A surface Ni atom (bonded to 4 Si, and to C and Zn of the adsorbate; 0.3 Å above the adsorbate-free surface's top heavy atom) beside intact adsorbed ZnMe2 on clean (010) face of orthorhombic NiSi (Pnma, shortest axis b) (adsorbed at a surface density of 0.89 × 10¹⁴ per cm²) was studied in PBEsol ΔSCF on r2SCAN+rVV10 geometries (remark: its lab check passed, but had no case like this; the thin slab distorts; the surface is metastable, as it has a lower form; at best metastable, as a reacted form is lower), where its core-level Ni 2p3/2 binding-energy shift (relative to the substrate's own line) equals -0.82 eV.